Relaxed structures from a DFT study of Cu substituting for Ru at the Σ5 (210)[001] symmetric tilt grain boundary in CsCl-type RuAl

They can include metastable forms and reference structures, such as a clean host or a free molecule. Learned potentials proposed many of the starting structures, and made any amorphous part.

A periodic cell (Al102CuRu101), relaxed in r2SCAN with the first 36 atoms held:
204
Lattice="8.9491 0 0 0 13.3405 0 0 0 23.1187" pbc="T T T"
Al 1.492 8.792 0.239
Al 4.475 8.792 0.239
Al 7.458 8.792 0.239
Ru 0 10.866 0.193
Ru 2.983 10.866 0.193
Ru 5.966 10.866 0.193
Al 1.492 2.019 0.323
Al 4.475 2.019 0.323
Al 7.458 2.019 0.323
Ru 0 4.009 0.529
Ru 2.983 4.009 0.529
Ru 5.966 4.009 0.529
Al 1.492 5.805 1.626
Al 4.475 5.805 1.626
Al 7.458 5.805 1.626
Al 1.492 12.457 1.63
Al 4.475 12.457 1.63
Al 7.458 12.457 1.63
Ru 0 7.885 1.984
Ru 2.983 7.885 1.984
Ru 5.966 7.885 1.984
Al 1.492 3.628 21.249
Al 4.475 3.628 21.249
Al 7.458 3.628 21.249
Ru 0 8.159 21.508
Ru 2.983 8.159 21.508
Ru 5.966 8.159 21.508
Ru 0 1.497 21.608
Ru 2.983 1.497 21.608
Ru 5.966 1.497 21.608
Al 1.492 12.789 22.153
Al 4.475 12.789 22.153
Al 7.458 12.789 22.153
Ru 1.492 6.187 22.344
Ru 4.475 6.187 22.344
Ru 7.458 6.187 22.344
Ru 0.001 1.171 2.055
Ru 2.983 1.171 2.055
Ru 5.966 1.172 2.056
Al 1.492 3.223 2.718
Al 4.474 3.223 2.717
Al 7.459 3.224 2.716
Al 1.492 9.862 2.737
Al 4.478 9.857 2.75
Al 7.455 9.857 2.75
Ru 0 5.174 3.471
Ru 2.984 5.174 3.471
Ru 5.966 5.175 3.472
Ru 0 11.8 3.462
Ru 2.984 11.8 3.462
Ru 5.966 11.802 3.465
Al 1.492 0.502 4.095
Al 4.473 0.5 4.096
Al 7.46 0.5 4.096
Al 1.492 7.207 4.061
Al 4.475 7.209 4.066
Al 7.458 7.209 4.066
Ru 2.985 2.501 4.715
Ru 5.967 2.499 4.713
Ru 8.948 2.501 4.715
Ru 0.006 9.175 4.732
Ru 2.978 9.174 4.732
Ru 5.966 9.171 4.744
Al 1.492 4.467 5.462
Al 4.472 4.472 5.457
Al 7.461 4.473 5.457
Al 1.492 11.126 5.515
Al 4.475 11.121 5.518
Al 7.458 11.121 5.517
Ru 0.007 6.514 6.06
Ru 2.977 6.514 6.06
Ru 5.966 6.522 6.072
Ru 5.966 13.145 6.078
Ru 0.001 13.151 6.078
Ru 2.983 13.151 6.078
Al 1.492 1.836 6.706
Al 4.473 1.831 6.708
Al 7.46 1.83 6.708
Al 1.492 8.51 6.748
Al 4.432 8.504 6.726
Al 7.5 8.503 6.726
Ru 5.966 3.81 7.446
Ru 0 3.811 7.45
Ru 2.983 3.811 7.45
Ru 2.985 10.443 7.535
Ru 8.947 10.442 7.535
Ru 5.967 10.397 7.552
Al 4.456 5.829 7.975
Al 7.477 5.83 7.975
Al 1.492 5.852 7.999
Al 1.492 12.494 8.038
Al 4.482 12.5 8.04
Al 7.45 12.5 8.04
Ru 0.005 1.171 8.73
Ru 2.979 1.171 8.73
Ru 5.966 1.189 8.734
Ru 5.966 7.805 8.766
Ru 3.011 7.795 8.86
Ru 8.922 7.796 8.86
Al 1.492 3.098 9.474
Al 4.431 3.089 9.47
Al 7.502 3.088 9.47
Al 1.492 9.723 9.621
Al 4.472 9.727 9.669
Al 7.461 9.726 9.67
Ru 5.967 5.12 9.923
Ru 0.008 5.213 9.983
Ru 2.976 5.213 9.983
Ru 0 11.846 10.049
Ru 2.984 11.847 10.049
Ru 5.966 11.847 10.05
Al 1.492 0.548 10.6
Al 4.474 0.551 10.594
Al 7.459 0.551 10.594
Ru 4.62 7.128 10.778
Ru 7.313 7.127 10.778
Cu 1.49 7.195 10.829
Ru 0.002 2.452 11.771
Ru 2.981 2.452 11.771
Ru 5.966 2.469 11.763
Al 1.492 4.533 11.806
Al 4.468 4.529 11.795
Al 7.465 4.528 11.795
Al 1.492 11.285 11.868
Al 4.47 11.301 11.879
Al 7.462 11.301 11.879
Ru 2.986 9.277 11.984
Ru 8.947 9.278 11.984
Ru 5.966 9.311 12.074
Al 1.492 0.854 13.195
Al 4.474 0.858 13.19
Al 7.458 0.858 13.19
Al 1.492 7.506 13.16
Al 4.468 7.531 13.177
Al 7.465 7.531 13.177
Ru 2.986 5.436 13.548
Ru 8.947 5.436 13.548
Ru 5.966 5.464 13.512
Ru 0.004 12.142 13.607
Ru 2.979 12.142 13.607
Ru 5.966 12.15 13.606
Al 1.492 3.451 14.285
Al 4.484 3.459 14.286
Al 7.449 3.459 14.286
Al 1.491 10.093 14.257
Al 4.476 10.101 14.264
Al 7.456 10.101 14.263
Ru 2.985 1.522 15.025
Ru 5.966 1.522 15.022
Ru 8.947 1.522 15.024
Ru 0.005 8.159 15.007
Ru 2.979 8.159 15.007
Ru 5.966 8.162 15.017
Al 1.492 6.127 15.614
Al 4.478 6.127 15.611
Al 7.455 6.128 15.611
Al 1.491 12.829 15.657
Al 4.474 12.827 15.654
Al 7.458 12.828 15.654
Ru 0.001 4.156 16.273
Ru 2.984 4.156 16.273
Ru 5.966 4.16 16.272
Ru 0 10.833 16.257
Ru 2.983 10.833 16.257
Ru 5.966 10.834 16.262
Al 1.492 8.867 17.002
Al 4.473 8.868 17.003
Al 7.46 8.867 17.003
Al 1.492 2.219 17.08
Al 4.476 2.22 17.08
Al 7.457 2.22 17.08
Ru 0 0.195 17.637
Ru 2.983 0.195 17.638
Ru 5.966 0.196 17.636
Ru 0 6.826 17.607
Ru 2.984 6.826 17.607
Ru 5.967 6.824 17.606
Al 1.492 4.837 18.255
Al 4.473 4.836 18.255
Al 7.46 4.836 18.255
Al 1.492 11.511 18.254
Al 4.474 11.511 18.255
Al 7.459 11.511 18.255
Ru 0.001 9.536 18.995
Ru 2.983 9.536 18.995
Ru 5.967 9.536 18.995
Ru 0.001 2.936 19.109
Ru 2.983 2.935 19.109
Ru 5.967 2.937 19.11
Al 1.492 7.512 19.523
Al 4.475 7.513 19.524
Al 7.458 7.512 19.524
Al 1.491 0.853 19.597
Al 4.475 0.854 19.596
Al 7.458 0.854 19.596
Ru 0.001 12.169 20.284
Ru 2.983 12.169 20.284
Ru 5.966 12.169 20.284
Ru 0.001 5.55 20.361
Ru 2.984 5.55 20.361
Ru 5.966 5.549 20.362
Al 1.492 10.254 21.019
Al 4.475 10.254 21.019
Al 7.458 10.254 21.019

A periodic cell (Al102CuRu101), relaxed in r2SCAN with the first 36 atoms held:
204
Lattice="8.9491 0 0 0 13.3405 0 0 0 23.1187" pbc="T T T"
Al 1.492 8.792 0.239
Al 4.475 8.792 0.239
Al 7.458 8.792 0.239
Ru 0 10.866 0.193
Ru 2.983 10.866 0.193
Ru 5.966 10.866 0.193
Al 1.492 2.019 0.323
Al 4.475 2.019 0.323
Al 7.458 2.019 0.323
Ru 0 4.009 0.529
Ru 2.983 4.009 0.529
Ru 5.966 4.009 0.529
Al 1.492 5.805 1.626
Al 4.475 5.805 1.626
Al 7.458 5.805 1.626
Al 1.492 12.457 1.63
Al 4.475 12.457 1.63
Al 7.458 12.457 1.63
Ru 0 7.885 1.984
Ru 2.983 7.885 1.984
Ru 5.966 7.885 1.984
Al 1.492 3.628 21.249
Al 4.475 3.628 21.249
Al 7.458 3.628 21.249
Ru 0 8.159 21.508
Ru 2.983 8.159 21.508
Ru 5.966 8.159 21.508
Ru 0 1.497 21.608
Ru 2.983 1.497 21.608
Ru 5.966 1.497 21.608
Al 1.492 12.789 22.153
Al 4.475 12.789 22.153
Al 7.458 12.789 22.153
Ru 1.492 6.187 22.344
Ru 4.475 6.187 22.344
Ru 7.458 6.187 22.344
Ru 0 1.172 2.058
Ru 2.983 1.169 2.055
Ru 5.966 1.169 2.055
Al 1.49 3.222 2.718
Al 4.475 3.221 2.717
Al 7.46 3.222 2.717
Al 1.493 9.859 2.743
Al 4.475 9.859 2.744
Al 7.457 9.859 2.743
Ru 0.001 5.17 3.466
Ru 2.983 5.171 3.468
Ru 5.967 5.171 3.468
Ru 0 11.798 3.462
Ru 2.983 11.798 3.463
Ru 5.966 11.798 3.463
Al 1.49 0.495 4.098
Al 4.475 0.495 4.097
Al 7.46 0.495 4.098
Al 1.489 7.203 4.061
Al 4.475 7.21 4.051
Al 7.461 7.203 4.062
Ru 0 2.494 4.717
Ru 2.981 2.493 4.709
Ru 5.97 2.492 4.71
Ru 0.001 9.17 4.727
Ru 2.983 9.17 4.733
Ru 5.967 9.17 4.733
Al 1.492 4.466 5.457
Al 4.475 4.458 5.451
Al 7.458 4.467 5.456
Al 1.49 11.113 5.52
Al 4.475 11.111 5.521
Al 7.461 11.113 5.52
Ru 2.992 6.513 6.047
Ru 5.957 6.514 6.047
Ru 0.001 6.513 6.063
Ru 0.001 13.137 6.081
Ru 2.983 13.135 6.078
Ru 5.968 13.135 6.078
Al 1.494 1.821 6.708
Al 4.475 1.819 6.7
Al 7.457 1.821 6.709
Al 1.491 8.495 6.72
Al 4.474 8.495 6.731
Al 7.459 8.495 6.719
Ru 2.985 3.797 7.445
Ru 5.965 3.796 7.443
Ru 0 3.813 7.468
Ru 0 10.405 7.545
Ru 2.981 10.4 7.547
Ru 5.969 10.398 7.547
Al 1.518 5.841 7.942
Al 7.432 5.842 7.941
Al 4.475 5.831 7.968
Al 1.49 12.479 8.039
Al 4.475 12.474 8.034
Al 7.46 12.479 8.038
Ru 0.001 1.17 8.738
Ru 2.988 1.154 8.724
Ru 5.962 1.155 8.724
Ru 0.001 7.781 8.839
Ru 2.974 7.775 8.848
Ru 5.976 7.775 8.847
Al 1.498 3.056 9.464
Al 4.475 3.07 9.46
Al 7.453 3.055 9.465
Al 1.485 9.721 9.664
Al 4.474 9.701 9.668
Al 7.467 9.721 9.665
Cu 8.948 5.166 9.821
Ru 2.971 5.157 9.943
Ru 5.982 5.157 9.941
Ru 2.986 11.833 10.047
Ru 5.964 11.832 10.046
Ru 0.001 11.841 10.056
Al 1.503 0.535 10.596
Al 4.475 0.542 10.597
Al 7.447 0.535 10.596
Ru 1.449 7.096 10.819
Ru 4.478 7.107 10.816
Ru 7.503 7.098 10.818
Ru 2.972 2.484 11.741
Ru 5.976 2.484 11.742
Ru 0 2.441 11.75
Al 4.476 4.541 11.79
Al 1.443 4.56 11.775
Al 7.507 4.56 11.776
Al 1.498 11.31 11.879
Al 4.475 11.301 11.877
Al 7.451 11.311 11.879
Ru 2.974 9.292 12.025
Ru 5.975 9.292 12.025
Ru -0.001 9.323 12.069
Al 1.494 0.872 13.193
Al 4.474 0.883 13.185
Al 7.455 0.872 13.193
Al 1.488 7.535 13.195
Al 4.475 7.535 13.19
Al 7.462 7.535 13.195
Ru 0 5.462 13.549
Ru 2.977 5.454 13.521
Ru 5.972 5.454 13.522
Ru 0 12.166 13.6
Ru 2.987 12.159 13.605
Ru 5.962 12.159 13.606
Al 1.495 3.474 14.281
Al 4.475 3.481 14.286
Al 7.455 3.474 14.281
Al 1.49 10.118 14.272
Al 4.475 10.114 14.271
Al 7.459 10.118 14.272
Ru 0 1.54 15.026
Ru 2.984 1.538 15.02
Ru 5.964 1.538 15.02
Ru 0 8.175 15.029
Ru 2.984 8.173 15.022
Ru 5.966 8.173 15.022
Al 1.497 6.134 15.616
Al 4.475 6.131 15.606
Al 7.454 6.134 15.616
Al 1.49 12.841 15.652
Al 4.475 12.842 15.653
Al 7.459 12.841 15.652
Ru 0.001 4.163 16.274
Ru 2.983 4.166 16.274
Ru 5.967 4.166 16.273
Ru 0 10.847 16.265
Ru 2.983 10.847 16.263
Ru 5.966 10.847 16.263
Al 1.494 8.879 17.011
Al 4.475 8.879 17.01
Al 7.456 8.879 17.011
Al 1.493 2.227 17.081
Al 4.475 2.227 17.081
Al 7.456 2.227 17.081
Ru 0 0.202 17.638
Ru 2.983 0.203 17.636
Ru 5.967 0.203 17.636
Ru 0.001 6.831 17.609
Ru 2.985 6.831 17.608
Ru 5.965 6.831 17.608
Al 1.492 4.842 18.257
Al 4.475 4.841 18.256
Al 7.459 4.842 18.257
Al 1.492 11.519 18.258
Al 4.475 11.519 18.258
Al 7.457 11.519 18.258
Ru 0.001 9.543 18.998
Ru 2.984 9.542 18.999
Ru 5.966 9.542 18.999
Ru 0.001 2.939 19.111
Ru 2.984 2.94 19.111
Ru 5.967 2.94 19.111
Al 1.492 7.516 19.524
Al 4.475 7.516 19.525
Al 7.458 7.516 19.524
Al 1.492 0.857 19.597
Al 4.475 0.857 19.596
Al 7.457 0.857 19.597
Ru 0 12.172 20.284
Ru 2.984 12.172 20.284
Ru 5.966 12.172 20.284
Ru 0 5.552 20.362
Ru 2.983 5.552 20.362
Ru 5.966 5.552 20.362
Al 1.492 10.256 21.021
Al 4.475 10.256 21.022
Al 7.458 10.256 21.021

A periodic cell (Al102CuRu101), relaxed in r2SCAN with the first 36 atoms held:
204
Lattice="8.9491 0 0 0 13.3405 0 0 0 23.1187" pbc="T T T"
Al 1.492 8.792 0.239
Al 4.475 8.792 0.239
Al 7.458 8.792 0.239
Ru 0 10.866 0.193
Ru 2.983 10.866 0.193
Ru 5.966 10.866 0.193
Al 1.492 2.019 0.323
Al 4.475 2.019 0.323
Al 7.458 2.019 0.323
Ru 0 4.009 0.529
Ru 2.983 4.009 0.529
Ru 5.966 4.009 0.529
Al 1.492 5.805 1.626
Al 4.475 5.805 1.626
Al 7.458 5.805 1.626
Al 1.492 12.457 1.63
Al 4.475 12.457 1.63
Al 7.458 12.457 1.63
Ru 0 7.885 1.984
Ru 2.983 7.885 1.984
Ru 5.966 7.885 1.984
Al 1.492 3.628 21.249
Al 4.475 3.628 21.249
Al 7.458 3.628 21.249
Ru 0 8.159 21.508
Ru 2.983 8.159 21.508
Ru 5.966 8.159 21.508
Ru 0 1.497 21.608
Ru 2.983 1.497 21.608
Ru 5.966 1.497 21.608
Al 1.492 12.789 22.153
Al 4.475 12.789 22.153
Al 7.458 12.789 22.153
Ru 1.492 6.187 22.344
Ru 4.475 6.187 22.344
Ru 7.458 6.187 22.344
Ru 0 1.166 2.05
Ru 2.983 1.167 2.051
Ru 5.966 1.167 2.051
Al 1.491 3.219 2.712
Al 4.475 3.219 2.713
Al 7.458 3.219 2.712
Al 1.492 9.86 2.737
Al 4.475 9.861 2.737
Al 7.457 9.86 2.737
Ru 0 5.168 3.465
Ru 2.983 5.167 3.464
Ru 5.966 5.167 3.465
Ru 0 11.796 3.462
Ru 2.983 11.797 3.463
Ru 5.966 11.797 3.463
Al 1.491 0.492 4.093
Al 4.475 0.493 4.093
Al 7.458 0.493 4.093
Al 1.492 7.202 4.058
Al 4.475 7.203 4.057
Al 7.457 7.202 4.058
Ru 0 2.49 4.703
Ru 2.982 2.489 4.704
Ru 5.967 2.489 4.704
Ru 0 9.17 4.723
Ru 2.984 9.17 4.724
Ru 5.966 9.17 4.724
Al 1.492 4.46 5.447
Al 4.475 4.459 5.447
Al 7.457 4.46 5.448
Al 1.492 11.108 5.522
Al 4.475 11.109 5.522
Al 7.458 11.108 5.522
Ru 0 6.507 6.05
Ru 2.984 6.507 6.05
Ru 5.964 6.507 6.05
Ru 0 13.13 6.072
Ru 2.985 13.132 6.076
Ru 5.965 13.132 6.075
Al 1.49 1.817 6.696
Al 4.475 1.82 6.693
Al 7.459 1.817 6.697
Al 1.493 8.494 6.702
Al 4.474 8.494 6.704
Al 7.456 8.494 6.702
Ru 0 3.798 7.431
Ru 2.983 3.796 7.435
Ru 5.965 3.796 7.435
Ru 0 10.396 7.554
Ru 2.984 10.396 7.555
Ru 5.965 10.396 7.555
Al 1.495 5.824 7.963
Al 4.474 5.822 7.966
Al 7.454 5.824 7.962
Al 1.496 12.48 8.033
Al 4.475 12.477 8.04
Al 7.453 12.48 8.033
Ru 0 1.156 8.712
Ru 2.99 1.166 8.718
Ru 5.959 1.166 8.718
Ru 0 7.792 8.802
Ru 2.983 7.787 8.81
Ru 5.965 7.786 8.81
Al 1.49 3.081 9.444
Al 7.46 3.081 9.444
Al 4.474 3.086 9.456
Al 1.495 9.711 9.694
Al 4.475 9.713 9.697
Al 7.454 9.711 9.694
Ru 0 5.187 9.934
Ru 2.982 5.18 9.948
Ru 5.968 5.18 9.947
Ru 0 11.836 10.038
Ru 2.982 11.841 10.055
Ru 5.967 11.841 10.055
Al 1.501 0.544 10.576
Al 7.448 0.543 10.576
Al 4.475 0.554 10.6
Ru 4.475 7.148 10.793
Ru 1.482 7.153 10.788
Ru 7.465 7.152 10.788
Ru -0.001 2.443 11.628
Ru 2.974 2.476 11.776
Ru 5.974 2.475 11.776
Al 1.479 4.543 11.789
Al 4.475 4.545 11.794
Al 7.47 4.543 11.789
Al 1.479 11.338 11.89
Al 4.474 11.337 11.893
Al 7.47 11.338 11.89
Ru 0 9.34 12.093
Ru 2.978 9.35 12.092
Ru 5.97 9.35 12.092
Al 1.45 0.91 13.174
Al 4.473 0.89 13.204
Al 7.498 0.91 13.174
Al 1.494 7.545 13.186
Al 7.455 7.545 13.186
Al 4.474 7.556 13.185
Ru 0 5.451 13.542
Ru 2.986 5.473 13.529
Ru 5.963 5.474 13.529
Ru -0.001 12.23 13.639
Ru 2.971 12.194 13.614
Ru 5.977 12.194 13.614
Al 1.52 3.512 14.278
Al 4.475 3.48 14.293
Al 7.429 3.512 14.278
Al 1.498 10.128 14.28
Al 4.474 10.132 14.271
Al 7.451 10.128 14.281
Ru 2.923 1.55 15.008
Ru 6.024 1.55 15.008
Ru 0 8.174 15.023
Ru 2.982 8.175 15.028
Ru 5.967 8.175 15.028
Cu 8.948 1.52 15.158
Al 1.485 6.126 15.615
Al 4.475 6.14 15.613
Al 7.464 6.126 15.615
Al 1.524 12.807 15.679
Al 4.474 12.849 15.656
Al 7.424 12.807 15.679
Ru 0 4.085 16.252
Ru 2.985 4.169 16.278
Ru 5.965 4.17 16.278
Ru 2.995 10.837 16.274
Ru 5.954 10.837 16.274
Ru 0 10.86 16.264
Al 1.487 8.875 17.01
Al 4.475 8.865 17.016
Al 7.462 8.876 17.01
Al 4.475 2.231 17.081
Al 1.541 2.24 17.151
Al 7.408 2.24 17.151
Ru 0 0.22 17.621
Ru 2.983 0.206 17.638
Ru 5.966 0.206 17.638
Ru 0 6.812 17.602
Ru 2.979 6.83 17.61
Ru 5.971 6.83 17.61
Al 1.492 4.838 18.256
Al 7.458 4.838 18.256
Al 4.475 4.851 18.256
Al 1.494 11.518 18.262
Al 4.475 11.518 18.27
Al 7.455 11.518 18.262
Ru 0 9.538 18.995
Ru 2.983 9.538 19
Ru 5.966 9.538 19
Ru 0.001 2.941 19.113
Ru 2.997 2.947 19.13
Ru 5.953 2.947 19.13
Al 1.488 7.514 19.523
Al 4.475 7.513 19.524
Al 7.462 7.514 19.523
Al 4.475 0.85 19.601
Al 1.493 0.856 19.603
Al 7.456 0.857 19.603
Ru 0.001 12.171 20.285
Ru 2.982 12.17 20.289
Ru 5.968 12.17 20.289
Ru 0 5.553 20.363
Ru 2.982 5.552 20.364
Ru 5.968 5.552 20.364
Al 1.489 10.255 21.018
Al 4.475 10.256 21.022
Al 7.461 10.255 21.018

A periodic cell (Al102CuRu101), relaxed in r2SCAN with the first 36 atoms held:
204
Lattice="8.9491 0 0 0 13.3405 0 0 0 23.1187" pbc="T T T"
Al 1.492 8.792 0.239
Al 4.475 8.792 0.239
Al 7.458 8.792 0.239
Ru 0 10.866 0.193
Ru 2.983 10.866 0.193
Ru 5.966 10.866 0.193
Al 1.492 2.019 0.323
Al 4.475 2.019 0.323
Al 7.458 2.019 0.323
Ru 0 4.009 0.529
Ru 2.983 4.009 0.529
Ru 5.966 4.009 0.529
Al 1.492 5.805 1.626
Al 4.475 5.805 1.626
Al 7.458 5.805 1.626
Al 1.492 12.457 1.63
Al 4.475 12.457 1.63
Al 7.458 12.457 1.63
Ru 0 7.885 1.984
Ru 2.983 7.885 1.984
Ru 5.966 7.885 1.984
Al 1.492 3.628 21.249
Al 4.475 3.628 21.249
Al 7.458 3.628 21.249
Ru 0 8.159 21.508
Ru 2.983 8.159 21.508
Ru 5.966 8.159 21.508
Ru 0 1.497 21.608
Ru 2.983 1.497 21.608
Ru 5.966 1.497 21.608
Al 1.492 12.789 22.153
Al 4.475 12.789 22.153
Al 7.458 12.789 22.153
Ru 1.492 6.187 22.344
Ru 4.475 6.187 22.344
Ru 7.458 6.187 22.344
Ru 0 1.166 2.049
Ru 2.984 1.166 2.049
Ru 5.967 1.166 2.049
Al 1.488 3.217 2.713
Al 4.475 3.226 2.694
Al 7.462 3.218 2.712
Al 1.488 9.861 2.74
Al 4.475 9.859 2.739
Al 7.461 9.861 2.74
Ru 0.001 5.164 3.463
Ru 2.983 5.165 3.465
Ru 5.967 5.165 3.465
Ru 0.001 11.799 3.463
Ru 2.982 11.793 3.457
Ru 5.968 11.793 3.457
Al 1.495 0.488 4.093
Al 4.475 0.48 4.092
Al 7.455 0.488 4.094
Al 1.489 7.194 4.063
Al 4.475 7.194 4.062
Al 7.461 7.194 4.063
Ru 0.001 2.479 4.705
Ru 3 2.491 4.684
Ru 5.951 2.491 4.684
Ru 0 9.159 4.724
Ru 2.983 9.161 4.721
Ru 5.966 9.16 4.722
Al 1.49 4.445 5.453
Al 7.46 4.445 5.452
Al 4.475 4.46 5.456
Al 1.495 11.103 5.514
Al 4.475 11.104 5.509
Al 7.455 11.103 5.513
Ru 0 6.483 6.063
Ru 2.976 6.495 6.055
Ru 5.973 6.495 6.055
Ru 0.001 13.137 6.105
Ru 2.983 13.129 6.081
Ru 5.967 13.129 6.081
Al 1.541 1.824 6.636
Al 7.409 1.823 6.636
Al 4.475 1.816 6.7
Al 1.487 8.483 6.702
Al 4.475 8.47 6.692
Al 7.462 8.483 6.702
Ru 2.981 3.788 7.443
Ru 5.969 3.788 7.442
Ru 0 3.703 7.468
Ru -0.001 10.401 7.547
Ru 2.998 10.376 7.541
Ru 5.952 10.376 7.541
Al 1.484 5.797 7.972
Al 4.475 5.818 7.964
Al 7.466 5.798 7.972
Al 1.531 12.417 8.016
Al 7.418 12.418 8.017
Al 4.475 12.477 8.04
Cu 0 1.124 8.613
Ru 2.923 1.167 8.735
Ru 6.026 1.169 8.736
Ru 0 7.778 8.809
Ru 2.98 7.787 8.808
Ru 5.968 7.787 8.807
Al 1.498 3.106 9.485
Al 4.474 3.078 9.451
Al 7.452 3.107 9.485
Al 1.487 9.727 9.666
Al 4.475 9.721 9.687
Al 7.462 9.727 9.667
Ru 0.001 5.162 9.96
Ru 2.991 5.188 9.951
Ru 5.96 5.188 9.951
Ru 2.976 11.85 10.049
Ru 5.974 11.85 10.049
Ru 0 11.926 10.03
Al 4.475 0.545 10.576
Al 1.469 0.572 10.621
Al 7.48 0.572 10.62
Ru 1.485 7.158 10.789
Ru 4.475 7.159 10.787
Ru 7.463 7.158 10.789
Ru 2.972 2.459 11.709
Ru 5.976 2.459 11.711
Al 4.475 4.54 11.805
Al 1.509 4.572 11.809
Al 7.441 4.573 11.809
Ru 0 2.532 11.895
Al 1.482 11.33 11.876
Al 4.475 11.328 11.879
Al 7.468 11.331 11.876
Ru 0 9.339 12.094
Ru 2.978 9.338 12.079
Ru 5.971 9.339 12.08
Al 1.503 0.887 13.211
Al 4.474 0.895 13.183
Al 7.446 0.887 13.211
Al 1.491 7.546 13.188
Al 4.475 7.548 13.187
Al 7.458 7.546 13.188
Ru 0 5.476 13.544
Ru 2.989 5.469 13.554
Ru 5.96 5.468 13.554
Ru 0 12.178 13.612
Ru 2.982 12.18 13.605
Ru 5.967 12.18 13.605
Al 1.477 3.481 14.288
Al 4.475 3.494 14.318
Al 7.473 3.481 14.288
Al 1.494 10.131 14.273
Al 4.475 10.131 14.271
Al 7.455 10.131 14.273
Ru 0 1.541 15.031
Ru 2.99 1.55 15.034
Ru 5.959 1.55 15.034
Ru 0 8.186 15.027
Ru 2.984 8.184 15.027
Ru 5.965 8.184 15.027
Al 1.49 6.147 15.618
Al 4.475 6.147 15.625
Al 7.46 6.148 15.618
Al 4.475 12.848 15.652
Al 1.493 12.85 15.658
Al 7.456 12.85 15.659
Ru 0 4.178 16.282
Ru 2.978 4.176 16.283
Ru 5.973 4.176 16.283
Ru 0 10.857 16.266
Ru 2.984 10.855 16.266
Ru 5.965 10.855 16.266
Al 1.491 8.886 17.011
Al 4.475 8.885 17.012
Al 7.459 8.886 17.011
Al 1.488 2.234 17.085
Al 4.475 2.24 17.092
Al 7.461 2.234 17.085
Ru 0 0.207 17.643
Ru 2.983 0.21 17.639
Ru 5.965 0.21 17.639
Ru 0 6.839 17.613
Ru 2.983 6.838 17.613
Ru 5.967 6.838 17.613
Al 1.491 4.849 18.263
Al 4.475 4.847 18.26
Al 7.459 4.848 18.263
Al 1.492 11.524 18.26
Al 4.475 11.525 18.259
Al 7.458 11.524 18.259
Ru 0 9.547 18.999
Ru 2.983 9.547 19
Ru 5.967 9.547 18.999
Ru 0.001 2.945 19.115
Ru 2.982 2.945 19.115
Ru 5.968 2.945 19.115
Al 1.492 7.521 19.527
Al 4.475 7.521 19.526
Al 7.458 7.521 19.527
Al 1.492 0.86 19.599
Al 4.475 0.861 19.598
Al 7.457 0.86 19.599
Ru 0 12.173 20.287
Ru 2.983 12.174 20.285
Ru 5.966 12.174 20.285
Ru 0 5.554 20.363
Ru 2.983 5.554 20.363
Ru 5.966 5.554 20.363
Al 1.492 10.257 21.023
Al 4.475 10.257 21.022
Al 7.457 10.257 21.023
